DFT results

crystal  system  method  remark  result
the reaction Ru(C2H5)Cp(CO)2* → RuCp(CO)2* + C2H5* on Ru(0001)  -  harmonic transition-state theory on optB88-vdW//rev-vdW-DF2  the same calculation in rev-vdW-DF2 missed its lab check on barriers  log10 k_f(200 °C) in s⁻¹ 8.8; log10 k_f(300 °C) in s⁻¹ 9.6; log10 k_f(400 °C) in s⁻¹ 10.1; common logarithm of the rate constant of the back reaction in s⁻¹ per site, at 300 °C and unit coverages -0.6; log10 of the reactive uptake coefficient per gas-surface collision at T = 300 °C 0.0
decomposition CH3CH(CH3)O* → CH3CHCH3* + O* over Al-terminated γ-TiAl(110)  -  harmonic transition-state theory on RPBE//rev-vdW-DF2  -  log10 k_f(200 °C) in s⁻¹ 3.0; log10 k_f(300 °C) in s⁻¹ 4.9; log10 k_f(400 °C) in s⁻¹ 6.2; common logarithm of the rate constant of the back reaction in s⁻¹ per site, at 300 °C and unit coverages -2.3
acac* + NH3* → Hacac* + NH2* on Rh(111)  Hacac: acetylacetone (enol), acac: acetylacetonate  harmonic transition-state theory on r2SCAN+rVV10//rev-vdW-DF2  the same calculation in rev-vdW-DF2 missed its lab check on barriers; the slab's lower magnetic state isn't used  lg(k_f/s⁻¹) at 200 °C, site-normalised, unit coverages 2.7; lg(k_f/s⁻¹) at 300 °C, site-normalised, unit coverages 4.4; lg(k_f/s⁻¹) at 400 °C, site-normalised, unit coverages 5.5; common logarithm of the rate constant of the back reaction in s⁻¹ per site, at 300 °C and unit coverages 7.6
CH3(ads) → CH2(ads) + H(ads) on NiSi(111) with mixed Ni/Si termination  -  harmonic transition-state theory on rev-vdW-DF2  this method missed its lab check on barriers  log10 k_f(200 °C) in s⁻¹ -2.2; log10 k_f(300 °C) in s⁻¹ 0.3; log10 k_f(400 °C) in s⁻¹ 2.1; common logarithm of the rate constant of the back reaction in s⁻¹ per site, at 300 °C and unit coverages 2.2
reaction Ni(CH2CHCH2)(Cp)* → Ni(Cp)* + CH2CHCH2* on Al/Ni-terminated NiAl(110) precovered with 12.8 Al per nm²  0.94 nm² cell  harmonic transition-state theory on optB88-vdW//rev-vdW-DF2  the same calculation in rev-vdW-DF2 missed its lab check on clean surfaces' barriers; DFT didn't follow the whole path; may be too fast, as any rise to the separated fragments isn't counted  log10 k_f(200 °C) in s⁻¹ 8.7; log10 k_f(300 °C) in s⁻¹ 9.5; log10 k_f(400 °C) in s⁻¹ 10.1; log10 of the reactive uptake coefficient per gas-surface collision at T = 300 °C -0.7
elementary step CH2CHCH* + * → CH2CHC* + H* on Ir(211)  -  harmonic transition-state theory on RPBE//rev-vdW-DF2  -  log10 k_f(200 °C) in s⁻¹ 4.1; log10 k_f(300 °C) in s⁻¹ 5.7; log10 k_f(400 °C) in s⁻¹ 6.8; common logarithm of the rate constant of the back reaction in s⁻¹ per site, at 300 °C and unit coverages 3.7
conversion of adsorbed CH3C(CH3)N and adsorbed oxygen into adsorbed CH3C(CH2)N and adsorbed OH on W(110)  -  harmonic transition-state theory on RPBE//rev-vdW-DF2  -  lg(k_f/s⁻¹) at 200 °C, site-normalised, unit coverages -1.5; lg(k_f/s⁻¹) at 300 °C, site-normalised, unit coverages 0.9; lg(k_f/s⁻¹) at 400 °C, site-normalised, unit coverages 2.7; common logarithm of the rate constant of the back reaction in s⁻¹ per site, at 300 °C and unit coverages 7.4
reaction MoHCp(CO)3* + O* → MoH(cyclo[CCHCHCHCH])(CO)3* + OH* on Mo(110)  -  harmonic transition-state theory on r2SCAN+rVV10//rev-vdW-DF2  the same calculation in rev-vdW-DF2 missed its lab check on barriers; a much lower path may exist  lg(k_f/s⁻¹) at 200 °C, site-normalised, unit coverages -18.3; lg(k_f/s⁻¹) at 300 °C, site-normalised, unit coverages -12.7; lg(k_f/s⁻¹) at 400 °C, site-normalised, unit coverages -8.7; common logarithm of the rate constant of the back reaction in s⁻¹ per site, at 300 °C and unit coverages -5.4
Al(CH3)I2_ads → Al(CH3)I_ads + I_ads on aluminum-terminated theta-phase CuAl2(001)  -  harmonic transition-state theory on optB88-vdW//rev-vdW-DF2  the same calculation in rev-vdW-DF2 missed its lab check on barriers  log10 k_f(200 °C) in s⁻¹ 10.5; log10 k_f(300 °C) in s⁻¹ 10.9; log10 k_f(400 °C) in s⁻¹ 11.2; common logarithm of the rate constant of the back reaction in s⁻¹ per site, at 300 °C and unit coverages 11.3; log10 of the reactive uptake coefficient per gas-surface collision at T = 300 °C 0.0
surface reaction CH2OH(a) → CH2(a) + OH(a) over Si-terminated IrSi(011) (axes b < a < c)  -  harmonic transition-state theory on RPBE//rev-vdW-DF2  -  log10 k_f(200 °C) in s⁻¹ 12.4; log10 k_f(300 °C) in s⁻¹ 12.5; log10 k_f(400 °C) in s⁻¹ 12.6; common logarithm of the rate constant of the back reaction in s⁻¹ per site, at 300 °C and unit coverages -0.7
the reaction Mo(HBr)(NH)* → Mo(NH)* + HBr* on Mo/N-terminated β-Mo2N(001)  -  harmonic transition-state theory on rev-vdW-DF2  this method missed its lab check on barriers  log10 k_f(200 °C) in s⁻¹ 9.5; log10 k_f(300 °C) in s⁻¹ 10.1; log10 k_f(400 °C) in s⁻¹ 10.4
the reaction CHCHCHCHC* + O* → CHCHCCHC* + OH* on Co(0001)  -  harmonic transition-state theory on rev-vdW-DF2  this method missed its lab check on barriers  lg(k_f/s⁻¹) at 200 °C, site-normalised, unit coverages 0.1; lg(k_f/s⁻¹) at 300 °C, site-normalised, unit coverages 2.4; lg(k_f/s⁻¹) at 400 °C, site-normalised, unit coverages 4.0; common logarithm of the rate constant of the back reaction in s⁻¹ per site, at 300 °C and unit coverages 5.2
HCO* → CO* + H* on the Si-terminated C54-TiSi2(111) surface  -  harmonic transition-state theory on RPBE//rev-vdW-DF2  no saddle was found on the path  log10 k_f(200 °C) in s⁻¹ 9.5; log10 k_f(300 °C) in s⁻¹ 10.4; log10 k_f(400 °C) in s⁻¹ 11.1; common logarithm of the rate constant of the back reaction in s⁻¹ per site, at 300 °C and unit coverages 5.4
the reaction Ti(NH3)I2* → Ti(NH3)I* + I* on N/Ti-terminated TiN(100)  -  harmonic transition-state theory on optB88-vdW//rev-vdW-DF2  the same calculation in rev-vdW-DF2 missed its lab check on barriers  log10 k_f(200 °C) in s⁻¹ 4.5; log10 k_f(300 °C) in s⁻¹ 6.1; log10 k_f(400 °C) in s⁻¹ 7.2
the reaction Ta(CH3)2NCl2* → Ta(CH3)2Cl2* + N* on N-terminated ε-TaN(10-11)  -  harmonic transition-state theory on RPBE//rev-vdW-DF2  a lower path, on which other bonds change too, may exist; the barrier may be too low, as DFT didn't follow the whole path  log10 k_f(200 °C) in s⁻¹ -4.4; log10 k_f(300 °C) in s⁻¹ -1.4; log10 k_f(400 °C) in s⁻¹ 0.7; common logarithm of the rate constant of the back reaction in s⁻¹ per site, at 300 °C and unit coverages 3.6
reaction Al(Me-amd)(CH3)* → Al(CH3)* + Me-amd* on Cu(111)  Me-amd: N,N'-dimethylacetamidinate  harmonic transition-state theory on r2SCAN+rVV10//rev-vdW-DF2  the same calculation in rev-vdW-DF2 missed its lab check on barriers  log10 k_f(200 °C) in s⁻¹ 1.6; log10 k_f(300 °C) in s⁻¹ 3.3; log10 k_f(400 °C) in s⁻¹ 4.5; common logarithm of the rate constant of the back reaction in s⁻¹ per site, at 300 °C and unit coverages 10.5
the reaction Al(CH3)2(Cp)* → Al(CH3)(Cp)* + CH3* on Al/Sc-terminated Al3Sc(111)  -  harmonic transition-state theory on RPBE//rev-vdW-DF2  -  log10 k_f(200 °C) in s⁻¹ 7.2; log10 k_f(300 °C) in s⁻¹ 8.1; log10 k_f(400 °C) in s⁻¹ 8.7; common logarithm of the rate constant of the back reaction in s⁻¹ per site, at 300 °C and unit coverages 7.5; log10 of the reactive uptake coefficient per gas-surface collision at T = 300 °C -10.8